First-principles data

Task: estimate the HSE06@PBE result for the (010) surface of Ge2SiN4 [P21/m] (4.5 Å film).
Answer: ionization potential 6.83 eV

Task: estimate the r2SCAN+rVV10 result for an isolated sheet of InTeI [P2₁/c, #14] (1 layer thick).
Answer: computed smallest direct gap 1.867 eV

Task: estimate the MS2 result for the (110) face of alpha-SnS (5.7-Å-thick slab).
Answer: surface energy 0.49 J/m²

Q: What does r2SCAN give for the (001) face of vanadium tungsten silicide VW₂Si₆ [Immm, #71] (9.5-Å-thick slab) (remark: doubtful: it includes the strain energy of another functional's geometry)?
A: The surface energy is 2.97 J/m².

Task: estimate the r2SCAN+D3(BJ) result for an isolated sheet of hafnium titanium sulfide Hf₂TiS₆ [C2/m, #12] (1 layer thick).
Answer: mean electron mass 0.56 electron masses

Task: estimate the r2SCAN+rVV10 result for the hafnium zirconium selenide Hf₃ZrSe₈ [P3̄m1, #164].
Answer: computed widest gap near the Fermi level 0.446 eV and computed gap between filled and empty levels 0.446 eV

Task: estimate the PBEsol result for the (010) face of orthorhombic ZnCl₂ (15.6-Å-thick slab).
Answer: ionization potential 7.54 eV

Q: What does Stillinger-Weber (force field) give for an isolated sheet of Mo₄Se₃STe₄ (remark: doubtful: the cell and its end members may not have kept one structure)?
A: The energy of mixing from MoSeTe and MoSTe as such sheets is 0.599 meV/atom.

Q: What does LDA give for the (001) surface of V4GaS8 [F-43m] (14.4 Å film) (remark: doubtful: it includes the strain energy of another functional's geometry)?
A: The surface energy is 0.63 J/m².

Task: estimate the PBEsol result for C substituting for N in rock-salt ScN [Fm-3m] (1 in 16).
Answer: lattice constant a 4.484 Å, mean distance from the doped site to its 6 nearest neighbours 2.259 Å and change in volume per atom 0.804 %

Q: What does HSE06@PBE give for the (010) face of indium aluminum phosphide InAlP₂ [Cm, #8] (4.0-Å-thick slab)?
A: The ionization potential is 6.26 eV.

Task: estimate the PBEsol result for a neutral Li vacancy (site 1 of 2) in Li2TaNbO6 [R3] (40-atom cell).
Answer: net spin moment of the cell 0.999 μB and largest spin moment on one atom 0.085 μB

Task: estimate the r2SCAN result for In₅PAs₄ [Cm, #8].
Answer: computed widest gap near the Fermi level 0.223 eV and computed gap between filled and empty levels 0.223 eV

Task: estimate the EAM (force field) result for the (110) surface of L10 AuCu [P4/mmm] (12.0 Å film).
Answer: surface energy 1.34 J/m²

Task: estimate the r2SCAN+D3(BJ)-ATM result for the neutral Cu interstitial in osmium tin oxide Os₃Sn₁₅O₁₄ [Cm, #8] (32-atom supercell, elemental reference states) (remark: doubtful: it includes the strain energy of another functional's geometry).
Answer: defect formation energy 2.57 eV

Task: estimate the PBE result for the (112̄0) face of hafnium zirconium niobium nitride HfZrNbN₃ [P3m1, #156] (6.4-Å-thick slab).
Answer: surface energy 2.43 J/m²